First-principles data

crystal	symmetry	method	remark	energy of the lowest plasmon for the best-conducting or the mean polarisation [eV]
Fe₇Ni₅	P4/mmm, No. 123	r²SCAN, for the best-conducting or the mean polarisation	above a zero of ε1 at 1.29 eV that is too damped to count	12.07